F_O in amorphous In-Ga-Zn-O (In:Ga:Zn = 2:3:1), +1 charge state, F as fluoride coordinated to one Ga (1.88 Å) and two In (2.14, 2.59 Å) / r2SCAN (remark: a learned potential made the glass) / maximum harmonic wavenumber ν̃_max of the defect atoms, host held fixed 535 cm-1 / net Bader charge of that fluorine atom -0.80 e
fluorine incorporated in place of oxygen in an amorphous In-Zn-O network (In-to-Zn ratio of 1 to 2), charge state +1, fluoride ion, F–In bond lengths 2.13, 2.19 and 2.64 Å / r2SCAN (remark: a learned potential made the glass) / maximum harmonic wavenumber ν̃_max of the defect atoms, host held fixed 432 cm-1 / net Bader charge of that fluorine atom -0.81 e
one added water molecule (whole or as two hydroxyls) in amorphous InGaZnO4 (cooled at 3 K/ps), charge 0, as two hydroxyls, with O bonded to Ga at 1.92 Å, Zn at 1.96 Å, and O bonded to Ga at 1.92 Å, Zn at 2.06 Å, In at 2.28 Å / r2SCAN (remark: a learned potential made the glass) / maximum harmonic wavenumber ν̃_max of the defect atoms, host held fixed 3499 cm-1 / Bader charge averaged over those O atoms -1.30 e
amorphous indium gallium zinc oxide (In:Ga:Zn = 1:1:2 in atomic ratio) with interstitial chlorine, charge -1, as a chloride ion, with Cl bonded to Zn at 2.31 Å, Zn at 2.62 Å / r2SCAN (remark: a learned potential made the glass) / maximum harmonic wavenumber ν̃_max of the defect atoms, host held fixed 264 cm-1 / net Bader charge of that chlorine atom -0.69 e
amorphous indium gallium zinc oxide (In:Ga:Zn = 3:2:1 in atomic ratio) with interstitial fluorine, -1 charge state, F as fluoride coordinated to one Ga (2.00 Å) and two In (2.30, 2.51 Å) / r2SCAN (remark: a learned potential made the glass) / maximum harmonic wavenumber ν̃_max of the defect atoms, host held fixed 359 cm-1 / net Bader charge of that fluorine atom -0.80 e
N on O's site in amorphous In-Ga oxide (In:Ga = 2:1), charge -1, as a nitride ion, with N bonded to Ga at 1.90 Å, In at 2.19 Å, In at 2.20 Å, In at 2.22 Å / r2SCAN (remark: a learned potential made the glass) / maximum harmonic wavenumber ν̃_max of the defect atoms, host held fixed 682 cm-1 / net Bader charge of that nitrogen atom -1.59 e
amorphous Ga2O3 with one O atom replaced by N, charge -1, as a nitride ion, with N bonded to Ga at 1.84 Å, Ga at 1.87 Å, Ga at 1.93 Å, Ga at 2.18 Å / r2SCAN (remark: a learned potential made the glass) / maximum harmonic wavenumber ν̃_max of the defect atoms, host held fixed 858 cm-1 / net Bader charge of that nitrogen atom -1.64 e
F_O in amorphous In-Ga-Zn-O (In:Ga:Zn = 3:1:1), +1 charge state, F as fluoride coordinated to one Zn (2.07 Å) and two In (2.11, 2.12 Å) / r2SCAN (remark: a learned potential made the glass) / maximum harmonic wavenumber ν̃_max of the defect atoms, host held fixed 448 cm-1 / net Bader charge of that fluorine atom -0.78 e